| formula | space group | system | method | average volume per atom [Å3/atom] |
|---|---|---|---|---|
| monoclinic ordered Hf0.5Ti0.5ZrO | Pm, No. 6 | ordered, space group Pm, 62% unlike pairs | MACE-MPA-0 (machine-learned potential) | 15.0 |
| Pd2Pt4Ge3 | Amm2 | +2% uniaxial strain along [010] | GGA-PBEsol | 15.1 |
| orthorhombic Ir2InB | Cmcm, No. 63 | uniaxial strain ∥ [010]: +0.5% | PET-OMat-S (machine-learned potential) | 14.1 |
| monoclinic ordered LiBa0.5Sr0.25Ca0.25P | C2/m, No. 12 | uniaxial strain ∥ [100]: +0.75% | r²SCAN | 23.1 |